DFT results

Q: What does HSE06 give for the point defect Tl_Si in silicon-I (charge 0, spin 1/2, about C3v symmetry, nucleus: Si with 4 Si at 2.35 to 2.36 Å, 3.71 Å from the atom with the most spin, mean of 3 alike) (remark: probably depends on the cell's size; the isotropic part lacks core polarization)?
A: The eigenvalue of A(²⁹Si) closest to zero is -4.24 MHz, the ²⁹Si hyperfine parameter A2 (principal values ordered by magnitude) is -4.62 MHz and the silicon-29 hyperfine interaction along the principal axis of strongest coupling is -19.0 MHz.

Task: estimate the r2SCAN result for an O atom (bonded to 2 In and 1 Zn; 2.93 Å from the defect) at an O vacancy holding two H (charge +2; as one H on metal and a hydroxyl; the missing O was bonded to 4 In; nearest metals In at 2.1 Å, In at 2.3 Å, In at 2.6 Å, In at 2.6 Å and In at 3.3 Å) in amorphous InGaZnO_x (In/Ga/Zn molar ratio 4/2/3) (remark: such values missed their lab check; a learned potential made the glass).
Answer: C_Q(¹⁷O) 5.49 MHz and electric-field-gradient (EFG) asymmetry η 0.29

Q: What does r2SCAN+rVV10 give for polar orthorhombic (Pca21) ZrO₂ ((001) thin film under 0% biaxial strain) (remark: not checked against measurements)?
A: The εr^S (static, mean) is 25.0, the out-of-plane static relative permittivity of the film, strain-clamped is 26.7, the ε∞ (mean) is 5.06, the static relative permittivity εr along the long axis a at constant strain is 21.4, the εb at fixed strain (static) is 27.0 and the ε33^S (static, polar axis c) is 26.7.

Q: What does rev-vdW-DF2 give for the CH₂N/Pt(111) adsorption system?
A: The minimum bond length from adsorbed-species carbon to surface platinum is 2.16 Å, the minimum bond length from adsorbed-species nitrogen to surface platinum is 2.00 Å, the d(C–H) in the adsorbate is 1.09 Å and the d(C–N) in the adsorbate is 1.37 Å.